Compound  Case  Functional  Remark  Ground-state q_Bader(Ta) [e]  Q_Bader of Ta (final state, incl. core-hole charge) [e]
clean, distorted cubic TaN(100) surface  surface Ta atom (bonded to 5 N, and to F of the adsorbate; 0.5 Å below the adsorbate-free surface's top heavy atom) beside reacted HF (split into F (on Ta) and H (on Ta)), adsorbed at a surface density of 0.65 × 10¹⁴ per cm²  r2SCAN on r2SCAN+rVV10 geometries  the thin slab distorts; the surface is metastable, as it has a lower form; other products may be lower  2.17  1.69